First-principles data

Task: estimate the HSE06 on r2SCAN geometries result for an O atom (bonded to 1 In and 2 Ga; 3.63 Å from the defect) at an O vacancy holding two H (charge 0; as two H on metals; the missing O was bonded to 1 In, 1 Ga and 1 Zn; nearest metals Zn at 1.8 Å, Ga at 2.1 Å, In at 2.6 Å, Ga at 3.1 Å and Ga at 3.2 Å) in amorphous oxide with a metal composition of In:Ga:Zn = 1:2:1 (remark: such values missed their lab check; a learned potential made the glass).
Answer: quadrupole coupling C_Q of ¹⁷O -3.57 MHz